DFT results

## Cp2Ru on the bare (110) surface of GaP, adsorbed without dissociation, 0.80/nm²
HSE06-D3//r2SCAN+rVV10 results
remark: the same calculation in r2SCAN+rVV10 missed its lab check
adsorption energy E_ads (negative = exothermic): -0.83 eV

## HNMe2 adsorbed on bare Si(111), with adatoms and rest atoms (2×2), coverage 0.65 per nm², intact
RPBE-D3//r2SCAN+rVV10 results
remark: the same calculation in r2SCAN+rVV10 missed its lab check
adsorption energy E_ads (negative = exothermic): -1.02 eV

## SiH3(NiPr2) on GaN(0001) with 75% of top Ga sites capped by OH and 25% by H2O, adsorbed without dissociation, 0.95/nm²
r2SCAN+rVV10 results
remark: not checked against measurements; the slab has an unscreened polarization field; the surface is metastable, as it has a lower form
adsorption energy E_ads (negative = exothermic): -0.58 eV

## CH3CH(CH3)OH/Rh(111) with 1.9 EtCp nm⁻² preadsorbed, slab area 1.57 × 10⁻¹⁴ cm² per cell
rev-vdW-DF2 results
remark: this method missed its lab check on clean surfaces
E_ads (negative if bound): -0.68 eV

## DMAI adsorbed on bare Cu(100), adsorbed without dissociation, 0.99/nm²
r2SCAN+rVV10 results
remark: this method missed its lab check; counts from the monomer, though the vapour can be largely dimers
adsorption energy E_ads (negative = exothermic): -1.84 eV

## MoCl5 on non-crystalline Al2O3 with 7.2 F per nm², adsorbed without dissociation, 0.90/nm²
RPBE-D3//r2SCAN+rVV10 results
remark: not checked against measurements; one small patch, and a learned potential made the glass; the surface is metastable, as it has a lower form; at best metastable, as a reacted form is lower in r2SCAN+rVV10
adsorption energy E_ads (negative = exothermic): -1.25 eV

## SiH2I2 adsorbed on Ni/Si-terminated NiSi(111) precovered with 1.9 Me-amd per nm², 1.54 nm² cell, Me-amd: N,N'-dimethylacetamidinate
RPBE//rev-vdW-DF2 results
remark: the same calculation in rev-vdW-DF2 missed its lab check on clean surfaces; a pose with a barely broken bond is lower; an adsorbed state may be short-lived; it may split as it lands; the search may have missed a lower arrangement of the layer
E_ads (negative if bound): 0.36 eV

## SiHCl3_ad on the mixed Co–Si termination of CoSi(100) already covered by Si adatoms at an areal density of 13.7 nm⁻², slab area 1.17 × 10⁻¹⁴ cm² per cell
optB88-vdW//rev-vdW-DF2 results
remark: the same calculation in rev-vdW-DF2 missed its lab check on clean surfaces
E_ads (negative if bound): -0.56 eV

## AlH2(EtCp) adsorbed on Al-terminated NiAl(100)
rev-vdW-DF2 results
remark: this method missed its lab check; an adsorbate's ring lies on the surface, and has nearly left its metal
E_ads (negative if bound): -3.49 eV
E_form (ref. Al(s), CH4(g), H2(g)): 4.23 eV

## Hf(NEtMe)4 adsorbed on bare bixbyite Y2O3(111), adsorbed without dissociation, 0.52/nm²
HSE06-D3//r2SCAN+rVV10 results
remark: not checked against measurements
adsorption energy E_ads (negative = exothermic): -3.60 eV

## Si2Cl6/θ-TaN(0001), bare Ta termination, adsorbed without dissociation, 1.12/nm²
r2SCAN+rVV10 results
remark: this method missed its lab check; the surface is metastable, as it has a lower form; at best metastable, as a reacted form is lower in r2SCAN+rVV10
adsorption energy E_ads (negative = exothermic): -0.87 eV

## MeOH adsorbed on amorphous Ta2O5 with 4.7 OH per nm², adsorbed without dissociation, 0.79/nm²
RPBE-D3//r2SCAN+rVV10 results
remark: not checked against measurements; one small patch, and a learned potential made the glass; the surface is metastable, as it has a lower form
adsorption energy E_ads (negative = exothermic): -0.84 eV